HfO2 in Pca21, F on O's site, charge 0, spin 1/2, on the O site with 3 Hf at a mean 2.10 Å, about C1 symmetry, nucleus: Hf with 7 O at 2.06 to 2.25 Å, 3.16 Å from the atom with the most spin
functional: r2SCAN on HSE06 geometries
remark: hardly checked against measurements for such a metal; this charge is never the stable one; the electron may be partly the host's own; the orbital term is left out, and may be large; the isotropic part lacks core polarization
isotropic ¹⁷⁷Hf hyperfine coupling a: -10.5 MHz
axial ¹⁷⁷Hf hyperfine coupling b (A∥ = a + 2b): 7.11 MHz

HfZrO4 in Pc, La on Zr's site, polar orthorhombic phase, Hf and Zr in alternate (001) planes, charge +1, spin 1, about C1 symmetry, nucleus: Hf with 7 O at 2.02 to 2.27 Å, 7.73 Å from the atom with the most spin
functional: PBEsol on HSE06 geometries
remark: a lower, rearranged state exists; the defect's images may have set the spin's place; the isotropic part lacks core polarization
isotropic ¹⁷⁷Hf hyperfine coupling a: 4.41 MHz
axial ¹⁷⁷Hf hyperfine coupling b (A∥ = a + 2b): 2.60 MHz

indium gallium zinc oxide (InGaZnO₄) in P2/m, #10, substitutional hafnium impurity at the indium site adjacent to a native oxygen interstitial, Ga and Zn ordered in rows, charge 0, spin 1/2, on the In site with 6 O at a mean 2.19 Å, about Cs symmetry, nucleus: Hf with 7 O at 2.08 to 2.19 Å, part of the defect, 2.08 Å from the atom with the most spin
functional: r2SCAN on HSE06 geometries
remark: this charge is never the stable one; the isotropic part lacks core polarization
isotropic ¹⁷⁷Hf hyperfine coupling a: -26.6 MHz
axial ¹⁷⁷Hf hyperfine coupling b (A∥ = a + 2b): -0.90 MHz